{"compound": "C2 Ta1 Zr1", "space_group": "R-3m", "method": "PBEsol", "net magnetic moment [μB per atom]": 0.00}
{"compound": "C3 O1 Sc3 Zr1", "space_group": "Pmmm", "method": "r²SCAN", "net magnetic moment [μB per atom]": 0.00}
{"compound": "La1 Mg2 N4 Ta1", "space_group": "P3121", "method": "r²SCAN", "net magnetic moment [μB per atom]": 0.00}
{"compound": "Bi2 In1 La1", "space_group": "P21/m", "method": "r²SCAN", "net magnetic moment [μB per atom]": 0.00}
{"compound": "Al1 Ge1 O3", "space_group": "C2/m", "method": "r2SCAN0", "net magnetic moment [μB per atom]": 0.00}
{"compound": "Au1 Sb1 Te1", "space_group": "P212121", "method": "r2SCAN+rVV10", "net magnetic moment [μB per atom]": 0.00}
{"compound": "Ba1 Co1 O6 Ra2", "space_group": "P-1", "method": "r2SCAN+U", "net magnetic moment [μB per atom]": 0.00}
{"compound": "Ho2 In3 Zn1", "space_group": "P3m1", "method": "r²SCAN", "remark": "4f moments left out", "net magnetic moment [μB per atom]": 0.00}
{"compound": "ZnTaNbO6", "space_group": "P42nm", "method": "HSE06", "net magnetic moment [μB per atom]": 0.00}
{"compound": "AgCdAuGeTe4", "space_group": "I-4", "method": "r²SCAN", "net magnetic moment [μB per atom]": 0.00}
{"compound": "Ti3SnO7", "space_group": "P-1", "method": "r²SCAN", "net magnetic moment [μB per atom]": 0.00}
{"compound": "cadmium tin diphosphide chalcopyrite", "method": "r2SCAN+rVV10", "net magnetic moment [μB per atom]": 0.00}
{"compound": "Cu1 Ga1 Se1 Te1", "space_group": "Cc", "method": "r2SCAN+rVV10", "net magnetic moment [μB per atom]": 0.00}
{"compound": "Ge1 Nb2 Te4", "space_group": "P21/c", "method": "r2SCAN+rVV10", "net magnetic moment [μB per atom]": 0.00}
{"compound": "Ge2 Mo2 Nb1", "space_group": "P4/mbm", "method": "r²SCAN", "net magnetic moment [μB per atom]": 0.00}
{"compound": "scheelite dysprosium orthovanadate", "method": "r²SCAN", "remark": "4f moments left out", "net magnetic moment [μB per atom]": 0.00}